1. Li8Zn4GaGe2VS16(112) in I-4, tetragonal: r²SCAN+rVV10 (remark: from the mean of two faces 0.3 eV apart) semilocal ionization energy 6.13 eV, semi-local DFT electron affinity (EA) 4.54 eV
2. Pb6Zr15N10 in P-3m1, trigonal: r²SCAN ΔH_f -1.32 eV/atom
3. RbBa2Pt8 in Cm: r²SCAN total magnetic moment per atom 0.00 μB/atom
4. HfZn16 in Cmcm, neutral Hf vacancy: r²SCAN vacancy-induced change in total magnetic moment 0.00 μ_B